First-principles data

r2SCAN predicts that the Er-Co-Al compound Er2Co2Al (space group Immm) has a shear modulus of 35 GPa and a Young's modulus of 92 GPa. r2SCAN+D4 predicts that platinum telluride (PtTe) (space group R-3m) has a shear modulus of 28 GPa and a Young's modulus of 74 GPa. r2SCAN+rVV10 predicts that cubic K2Sn2O3 has a shear modulus of 21 GPa and a Young's modulus of 50 GPa. r2SCAN gives vanadium cobalt boride (V3Co20B6) (space group Fm-3m) a shear modulus of 117 GPa and a Young's modulus of 301 GPa.